First-principles data

iridium (100) surface, bare before adsorption, with 13.6 × 10¹⁴ O atoms/cm² adsorbed, 1.18 nm^2 surface supercell
functional: rev-vdW-DF2//r2SCAN+rVV10
remark: r2SCAN+rVV10 missed its lab check on level shifts
electron work function: 7.49 eV
work function change relative to the unmodified surface: 1.68 eV

TaP (I4_1md, No. 109), self-supporting film (orientation (100), thickness 1.83 nm), 11-layer slab
functional: RPBE on rescaled r2SCAN geometries
remark: this method missed its lab check on elements' work functions
Φ: 4.61 eV

Al3Hf (I4/mmm, No. 139), self-supporting film (orientation (112), thickness 1.41 nm), D022-type, 6 atomic planes
functional: RPBE on rescaled r2SCAN geometries
remark: this method missed its lab check on elements' work functions
Φ: 3.85 eV

gold (100) surface, bare before adsorption, with 17.8 × 10¹⁴ Cl atoms/cm² adsorbed, 1.34 nm^2 surface supercell
functional: r2SCAN+rVV10
remark: a lower structure may exist; a rebuilt layer, which a real surface needn't reach; this method missed its lab check on level shifts
electron work function: 7.11 eV
work function change relative to the unmodified surface: 1.98 eV

palladium (100) surface, bare before adsorption, with 3.3 × 10¹⁴ Cl atoms/cm² adsorbed, 1.21 nm^2 surface supercell
functional: r2SCAN+rVV10
remark: its electronic state is in doubt; r2SCAN+rVV10's magnetism here may be an artefact; this method missed its lab check on level shifts
electron work function: 5.33 eV
work function change relative to the unmodified surface: 0.19 eV

rhodium (100) surface, bare before adsorption, with 7.0 × 10¹⁴ Br atoms/cm² adsorbed, 1.15 nm^2 surface supercell
functional: rev-vdW-DF2//r2SCAN+rVV10
remark: its electronic state is in doubt; r2SCAN+rVV10 missed its lab check on level shifts; r2SCAN+rVV10's magnetism here may be an artefact
electron work function: 4.50 eV
work function change relative to the unmodified surface: -0.88 eV

adsorbed layer of I atoms on Al/Ru-terminated RuAl(110), cell cross-section 1.01 nm^2
functional: rev-vdW-DF2
work function at a coverage of 1.0 per nm²: 4.86 eV
average net Bader charge on each adsorbate at 1.0 nm^-2: -0.26 e
work function at a coverage of 2.0 per nm²: 4.77 eV
average net Bader charge on each adsorbate at 2.0 nm^-2: -0.24 e
work function at a coverage of 3.0 per nm²: 4.68 eV
average net Bader charge on each adsorbate at 3.0 nm^-2: -0.24 e

CN/θ-CuAl2(101) (Al/Cu-terminated), cell cross-section 1.41 nm^2
functional: rev-vdW-DF2
remark: the surface itself rearranges; at best metastable in rev-vdW-DF2
work function at a coverage of 5.7 per nm²: 5.31 eV
average net Bader charge on each adsorbate at 5.7 nm^-2: -0.98 e

Pt2Si (I4/mmm, No. 139), self-supporting film (orientation (112), thickness 1.43 nm), 7-layer slab
functional: r2SCAN
remark: this method missed its lab check on elements' work functions
Φ: 5.33 eV

NiAl (Pm-3m, No. 221), unsupported nanowire of diameter 1.94 nm with its axis along [110], made, 102-atom Al51Ni51 repeat unit
functional: PBEsol on rescaled r2SCAN geometries
remark: this method missed its lab check on elements' work functions
Φ: 4.50 eV

initially bare TiN(100), after adsorbing 8.4 I per nm², 0.71 nm² cell
functional: rev-vdW-DF2//r2SCAN+rVV10
electron work function: 5.08 eV
work function change relative to the unmodified surface: 1.89 eV

ruthenium (10-10) surface, bare before adsorption, with 2.2 × 10¹⁴ H atoms/cm² adsorbed, 0.92 nm^2 surface supercell
functional: r2SCAN+rVV10
remark: its electronic state is in doubt; r2SCAN+rVV10's magnetism here may be an artefact; this method missed its lab check on level shifts
electron work function: 5.05 eV
work function change relative to the unmodified surface: 0.19 eV

Ti (P6_3/mmc, No. 194), self-supporting film (orientation (10-11), thickness 0.67 nm), 6 atomic layers thick, outermost Ti layer on each side 0.37 Å from the subsurface layer before relaxation
functional: RPBE on rescaled r2SCAN geometries
remark: this method missed its lab check on elements' work functions
Φ: 3.95 eV

MoSi2 (I4/mmm, No. 139), self-supporting film (orientation (110), thickness 2.94 nm), 13-atomic-layer slab, ordered H adsorption on the top side at a coverage of 5.6 × 10¹⁴ atoms/cm²
functional: PBEsol on rescaled r2SCAN geometries
remark: this method missed its lab check on elements' work functions
work function Φ averaged over both faces: 4.86 eV

Ta2Si (I4/mcm, No. 140), unsupported nanowire of diameter 0.83 nm with its axis along [100], made, 21-atom Ta14Si7 repeat unit
functional: RPBE on rescaled r2SCAN geometries
remark: this method missed its lab check on elements' work functions
Φ: 3.57 eV

TaAs (I4_1md, No. 109), self-supporting film (orientation (001), thickness 2.93 nm), 20 atomic planes, top and bottom surfaces differ, upper one terminated by Ta
functional: RPBE on rescaled r2SCAN geometries
remark: this method missed its lab check on elements' work functions
work function Φ averaged over both faces: 4.46 eV

Os2Al3 (I4/mmm, No. 139), self-supporting film (orientation (001), thickness 0.71 nm), slab of 5 atomic layers cleaved to leave Al 1.26 Å above the underlying Os plane on each face
functional: RPBE on rescaled r2SCAN geometries
remark: this method missed its lab check on elements' work functions
Φ: 3.26 eV

an adlayer of OH on Al-terminated D023-ZrAl3(110), 1.47 nm² cell
functional: rev-vdW-DF2
remark: lies above a mixture of thinner and denser layers in rev-vdW-DF2
work function at a coverage of 4.1 per nm²: 3.30 eV
average net Bader charge on each adsorbate at 4.1 nm^-2: -0.97 e

Ru2Al3 (I4/mmm, No. 139), self-supporting film (orientation (110), thickness 0.65 nm), 3-layer slab
functional: PBEsol on rescaled r2SCAN geometries
remark: this method missed its lab check on elements' work functions
Φ: 4.63 eV

Nb3Al (Pm-3n, No. 223), self-supporting film (orientation (110), thickness 0.64 nm), slab of 7 atomic layers cleaved to leave Nb 0.92 Å above the underlying Al plane on each face
functional: PBEsol on rescaled r2SCAN geometries
remark: this method missed its lab check on elements' work functions
Φ: 3.61 eV

initially bare Nb(110), after adsorbing 4.3 O per nm², 0.92 nm² cell
functional: rev-vdW-DF2//r2SCAN+rVV10
remark: r2SCAN+rVV10 missed its lab check on level shifts
electron work function: 4.48 eV
work function change relative to the unmodified surface: -0.24 eV

VSi2 (P6_222, No. 180), unsupported nanowire of diameter 0.95 nm with its axis along [0001], made, 36-atom V12Si24 repeat unit
functional: PBEsol on rescaled r2SCAN geometries
remark: this method missed its lab check on elements' work functions
Φ: 4.36 eV

RhSi (P2_13, No. 198), unsupported nanowire of diameter 1.3 nm with its axis along [111], made, 84-atom Rh42Si42 repeat unit
functional: PBEsol on rescaled r2SCAN geometries
remark: this method missed its lab check on elements' work functions; partly reconstructed from the ideal cut
Φ: 4.74 eV

TiSi2 (Cmcm, No. 63), unsupported nanowire of diameter 0.45 nm with its axis along [001], made, 4-atom TiSi3 repeat unit
functional: r2SCAN
remark: this method missed its lab check on elements' work functions; partly reconstructed from the ideal cut; magnetic here, unlike the bulk, perhaps spuriously
Φ: 4.23 eV

Cu2Al3 (P-3m1), free-standing 1.14 nm thick (10-10) film, 10 atomic layers, both faces Al-terminated
functional: r2SCAN
remark: this method missed its lab check on elements' work functions
Φ: 4.47 eV

TaSi2 (P6_222, No. 180), self-supporting film (orientation (0001), thickness 1.75 nm), 8-layer slab
functional: RPBE on rescaled r2SCAN geometries
remark: this method missed its lab check on elements' work functions
Φ: 4.12 eV

Co (P6_3/mmc, No. 194), self-supporting film (orientation (11-20), thickness 1.1 nm), 9-layer slab
functional: PBEsol
remark: this method missed its lab check on elements' work functions
Φ: 4.54 eV

AuAl2 (Fm-3m, No. 225), self-supporting film (orientation (100), thickness 0.5 nm), 3-atomic-layer slab with two Al-terminated surfaces
functional: r2SCAN
remark: this method missed its lab check on elements' work functions
Φ: 4.30 eV

aluminum (100) surface, bare before adsorption, with 0.8 × 10¹⁴ I atoms/cm² adsorbed, 1.27 nm^2 surface supercell
functional: rev-vdW-DF2//r2SCAN+rVV10
remark: r2SCAN+rVV10 missed its lab check on level shifts
electron work function: 4.50 eV
work function change relative to the unmodified surface: 0.06 eV